Simulation summary

Calculations on the reaction Hf* + Hhfac(g) → Hf(hfac)* + H* (on O) at a top Hf atom (originally bonded to 5 O) on pristine amorphous HfO2 surface (surface unit cell of 1.19 nm²) with ωB97M-V//r²SCAN+rVV10 (remark: not checked against measurements; one patch of a glass that a learned potential made) yield a ligand uptake energy (negative = exothermic) of -3.49 eV.

Calculations on the reaction Al(acac)2* + F* + Sn(acac)2(g) → Al(acac)3* + SnF(acac)(g) at a top Al atom (originally bonded to 2 O and 2 F) on a-Al2O3 with an areal fluorine density of 7.2×10¹⁴ cm⁻² (surface unit cell of 1.11 nm²) with RPBE//r²SCAN+rVV10 (remark: not checked against measurements; a state may be metastable; crowded by its periodic images; one patch of a glass that a learned potential made; the surface is metastable, as it has a lower form) yield a ligand uptake energy (negative = exothermic) of 0.13 eV.

Calculations on the reaction Hf(CH3)3* + F* + Al(CH3)3(g) → Hf(CH3)4* + AlF(CH3)2(g) at a top Hf atom (originally bonded to 6 F) on HfF4 in amorphous form (surface unit cell of 1.39 nm²) with RPBE//r²SCAN+rVV10 (remark: not checked against measurements; one site of one small amorphous model) yield a ligand uptake energy (negative = exothermic) of 1.09 eV.

With HSE06-D3(BJ)//r²SCAN+rVV10, we obtain for the reaction ZrCl2* + F* + HCl(g) → ZrCl3* + HF(g) at a top Zr atom (originally bonded to 6 F) on β-ZrF4(-111) (1.80 nm² cell) (remark: not checked against measurements; a state may be metastable) a ligand uptake energy (negative = exothermic) of 0.35 eV.

With r²SCAN+rVV10, we obtain for the reaction Zr(OCH3)2* + F* + CH3OH(g) → Zr(OCH3)3* + HF(g) at a top Zr atom (originally bonded to already come out onto the surface, 6.4 Å from its site, and has 6 F) on fluorinated (-111) surface of monoclinic ZrO2 with 18.0 F atoms per nm² (reconstructed surface, 1.33 nm² cell) (remark: not checked against measurements; includes a rearrangement of the surface; the surface has many rebuilt forms, and lower ones may exist; the surface is metastable, as it has a lower form) a ligand uptake energy (negative = exothermic) of 0.26 eV.

Calculations on the reaction Ni(CO)* + CO(g) → Ni(CO)2* at the added Ni atom (originally bonded to 4 Cl) on NiCl2(10-14) with a single extra NiCl2 formula unit (surface unit cell of 1.44 nm²) with RPBE//r²SCAN+rVV10 (remark: not checked against measurements; another spin state is close in energy; its electronic state is in doubt) yield a ligand uptake energy (negative = exothermic) of -0.62 eV.

Calculations on the reaction HfI* + F* + SiI4(g) → HfI2* + SiFI3(g) at a top Hf atom (originally bonded to 6 F) on (100) surface of HfF4 (surface unit cell of 1.52 nm²) with RPBE//r²SCAN+rVV10 (remark: not checked against measurements; a state may be metastable) yield a ligand uptake energy (negative = exothermic) of 0.59 eV.

With RPBE//r²SCAN+rVV10, we obtain for the reaction Al* + F* + Ga(NMe2)3(g) → Al(NMe2)* + GaF(NMe2)2(g) at a top Al atom (originally bonded to 5 F) on AlF3 in amorphous form (surface unit cell of 1.39 nm²) (remark: not checked against measurements; one site of one small amorphous model) a ligand uptake energy (negative = exothermic) of 0.65 eV.